First-principles data

With DFT (r2SCAN), we obtain for orthorhombic Pd₂Ga(013) (space group Pnma) a surface energy γ of 1.43 J/m². Calculations on the (101) surface of defect chalcopyrite ZnGa2Se4 (space group I-4) with r2SCAN+rVV10 yield a surface energy γ of 0.62 J/m². Calculations on tetragonal VW₂Si₆(112) (space group I4/mmm) with DFT (r2SCAN) yield a surface energy γ of 2.56 J/m². Calculations on rhombohedral FeCoSi₂(123̄2) (space group R3) with DFT (r2SCAN) yield a surface energy γ of 2.18 J/m². Calculations on rhombohedral Zr₃W₃Sb₄Te₁₀(112̄0) (space group R3m) with r2SCAN+rVV10 yield a surface energy γ of 1.16 J/m². With DFT (r2SCAN), we obtain for cubic La₆Mg₂₃Bi(311) (space group Fm3̄m) a surface energy γ of 0.91 J/m². With DFT (r2SCAN), we obtain for the (210) surface of PoO2 (space group Pa-3) (remark: perhaps lowered by a distortion) a surface energy γ of 0.46 J/m². Calculations on rhombohedral TaNbO₃F₃(0001) (space group R3m) (another cut of the same face) with DFT (r2SCAN) yield a surface energy γ of 1.27 J/m². Calculations on monoclinic Ge₂SiAs₂(101) (space group C2/m) with DFT (r2SCAN) yield a surface energy γ of 0.36 J/m². With r2SCAN+U, we obtain for the (11-20) surface of WMoO6 (space group R3) a surface energy γ of 0.76 J/m². Calculations on the (221) facet of tetragonal (As₂)(As₄S₄) (space group P4̄m2) with r2SCAN+rVV10 (remark: perhaps lowered by a distortion) yield a surface energy γ of 0.08 J/m². Calculations on trigonal Na₅Ca₂LaN₂(0001) (space group P3m1) with r2SCAN+rVV10 yield a surface energy γ of 0.36 J/m². With DFT (r2SCAN), we obtain for monoclinic YSiBrF₄(001) (space group P2₁/m) a surface energy γ of 0.01 J/m². Calculations on triclinic Sn₂TeS₃Cl₂(001) (space group P1) with r2SCAN+rVV10 yield a surface energy γ of 0.10 J/m². Calculations on the (100) surface of TiPtSi (space group F-43m) with r2SCAN+rVV10 yield a surface energy γ of 2.57 J/m². Calculations on orthorhombic La₂Si₂O₇(100) (space group Pnma) with DFT (r2SCAN) yield a surface energy γ of 0.83 J/m².